Simulation summary

In₂BiTe [R-3m] by r²SCAN → resistivity at 300 K (a) 24 μΩ cm, resistivity at 300 K (c) 23 μΩ cm
BaPd₃Zn₂ [P6/mmm] by r²SCAN → resistivity at 300 K (a) 19 μΩ cm, resistivity at 300 K (c) 5.0 μΩ cm
CoGa₄Al [I4/mcm] by r²SCAN → resistivity at 300 K (a) 100 μΩ cm, resistivity at 300 K (c) 71 μΩ cm
ZrPtAl [P-62m] by PBEsol with spin–orbit coupling → resistivity at 300 K (a) 190 μΩ cm, resistivity at 300 K (c) 46 μΩ cm
ZrRu₄Al₃ [P4/mmm] by r²SCAN → resistivity at 300 K (a) 15 μΩ cm, resistivity at 300 K (c) 15 μΩ cm
CaIrGe₃ [I4mm] by PBEsol with spin–orbit coupling → resistivity at 300 K (a) 39 μΩ cm, resistivity at 300 K (c) 25 μΩ cm
La₅PtSe₄ [I4/mmm] by r²SCAN → resistivity at 300 K (a) 57 μΩ cm, resistivity at 300 K (c) 97 μΩ cm
trinickel phosphide (Ni₃P) [Cmcm] by r²SCAN → resistivity at 300 K (a) 13 μΩ cm, resistivity at 300 K (b) 7.5 μΩ cm, resistivity at 300 K (c) 18 μΩ cm; vs experiment: Ni3P (I-4): resistivity 48.5 μΩ cm (293 K)